Calculated properties

HISS gives an N dangling bond (backed by two Si) with O in place of the N near the interface of Si2N2O on Si(001) (in the amorphous Si2N2O, 3.2 Å away from interface 2) (remark: one site in one model; not checked against measurements) a ΔE_pass vs. O2 and N2 molecules, Fermi level at the Si midgap (exothermic < 0) of -4.84 eV.